- vacant O site near the amorphous Al2O3/monolayer MoS2 interface, at a depth of 3.7 Å in amorphous Al2O3 from interface 1, 3-fold coordinated by Al: r2SCAN+rVV10 (remark: one site in one model; shallow levels aren't counted; includes a wider rearrangement of the stack; the defect moves or rebonds away from this site; a lower structure may be missing) thermodynamically stable charge state over the entire 1L-MoS2 band gap 2 e